DFT results

HISS run on Y5Pd2Ag (Fmmm), neutral Pd vacancy, 32-atom cell finished: density of states within about 0.4 eV of the Fermi level = 0.830 states/eV per atom
HISS+SOC run on MgSe2 (C2/m), (010) surface, 8.9 Å film finished: calculated smallest direct gap = 1.159 eV
r2SCAN meta-GGA run on HfRe8Zr3 (P3m1) finished: volume = 17.3 Å³ per atom
MS0 run on BiPd14Pt (Amm2), neutral Pd monovacancy (V_Pd) (site 6 of 7), 32-atom supercell finished: density of states within about 0.4 eV of the Fermi level = 1.397 states/eV per atom